First-principles data

r²SCAN gives SrAgF4 [I4/mcm] an energy above the convex hull of 0.0 meV/atom, an E_coh of 4.16 eV atom⁻¹ and a ρ_calc of 4.89 g/cc. r2SCAN+rVV10 gives NaOH·H2O [Pbca] (remark: without LO-TO splitting) an ω_max(Γ) of 3700 1/cm. r²SCAN predicts that SrVTeO6 [P-31c] (evaluated at temperature T = 300 K) has a lattice thermal conductivity along the a axis within a single 100 nm grain of 3.2 W/m-K, a single-grain lattice thermal conductivity κl (b axis, 100 nm grain) of 3.2 W/m-K and a grain-interior phonon thermal conductivity parallel to c at 100 nm grain size of 1.8 W/m-K. r2SCAN + SOC predicts that holes in bismuth titanate [Aea2] (remark: The holes are so heavy that they may hop rather than move in bands, which the calculation assumes) has a peak relaxation-time-normalized power factor at room temperature of 13 ×10¹⁰ W/(m K² s), a peak relaxation-time-normalized power factor at 600 K of 16 ×10¹⁰ W/(m K² s) and a peak relaxation-time-normalized power factor at 900 K of 17 ×10¹⁰ W/(m K² s).